First-principles data

[PBEsol] BaCaIrAgN (Imma), +1% biaxial strain in the (001) plane: lowest zone-center optical phonon frequency (negative if imaginary) = 16.28 cm⁻¹
[PET-OMat-S (machine-learned potential)] CdScSe2 (P4/mmm): lowest zone-center optical phonon frequency (negative if imaginary) = 33.62 cm⁻¹
[PBEsol] ScPtAu (I4mm): lowest zone-center optical phonon frequency (negative if imaginary) = 90.00 cm⁻¹
[r2SCAN] zircon-type LuVO₄ (No. 141): lowest zone-center optical phonon frequency (negative if imaginary) = 96.91 cm⁻¹, mean electronic dielectric constant ε_∞ = 4.143, long-wavelength refractive index n_∞ averaged over polarisation directions = 2.035, birefringence (n_e − n_o) = 0.179
[WC] Na₃TeF (No. 221), (001) in-plane biaxial strain of -1.6%: lowest zone-center optical phonon frequency (negative if imaginary) = 102.3 cm⁻¹
[HSE06] MoSi2-type Au₂Al (No. 139), (001) in-plane biaxial strain of -0.5%: lowest zone-center optical phonon frequency (negative if imaginary) = 86.81 cm⁻¹
[r2SCAN] Ca₃Zn₂Ga (No. 123), (100) in-plane biaxial strain of +0.5%: lowest zone-center optical phonon frequency (negative if imaginary) = 83.92 cm⁻¹
[PBEsol] MgCdZn₂S₄ (No. 111), (001) in-plane biaxial strain of +2%: lowest zone-center optical phonon frequency (negative if imaginary) = 69.34 cm⁻¹
[HISS] C15 TaV₂, +1.6% (111) biaxial strain, out-of-plane dimension fixed: lowest zone-center optical phonon frequency (negative if imaginary) = -137.1 cm⁻¹
[PBEsol] Fr2AgGaF6 (Fm-3m), -1.5% biaxial strain in the (111) plane: lowest zone-center optical phonon frequency (negative if imaginary) = 57.03 cm⁻¹
[PET-OMat-S (machine-learned potential)] CaGa₂Te₄ (No. 111): lowest zone-center optical phonon frequency (negative if imaginary) = 43.35 cm⁻¹
[r2SCAN] Na₂Pd₃O₄ (No. 71), uniaxially strained by -1% along [001]: lowest zone-center optical phonon frequency (negative if imaginary) = 78.41 cm⁻¹